formula, system, functional, remark, result
a free-standing (001) film of 6 cation layers cut from polar orthorhombic (Pca21) Hf0.5Zr0.5O2, "polar axis c, Hf and Zr in alternate planes, 1×2 cell, with 2 × (OH⁻ added on the positive face and H⁺ added on the negative face), doped with 1 Ce for Hf per 53 Å² cell, dopants in the outermost cation layer at the polarization's negative face", r2SCAN on r2SCAN+rVV10 geometries, not checked against measurements, "solution energy per Ce, taking up fluorite CeO2 and giving off monoclinic HfO2 -0.457 eV per Ce"
a free-standing (001) film of 6 cation layers cut from monoclinic (P21/c) HfO2, "2×1 cell, bare, doped with 1 Ce for Hf per 53 Å² cell, dopants in the outermost cation layer", one-shot HSE06 on r2SCAN+rVV10 orbitals and geometries, not checked against measurements, "solution energy per Ce, taking up fluorite CeO2 and giving off monoclinic HfO2 -0.471 eV per Ce"
a free-standing (100) film of 6 cation layers cut from polar orthorhombic (Pca21) ZrO2, "polar axis c, 1×2 cell, bare, doped with 1 Ce for Zr per 51 Å² cell, dopants in the second cation layer", LDA on r2SCAN+rVV10 geometries, not checked against measurements, "solution energy per Ce, taking up fluorite CeO2 and giving off monoclinic ZrO2 0.429 eV per Ce; vacuum-level step change ΔΔE_vac (doped minus undoped, dopant side minus opposite side) -0.05 eV"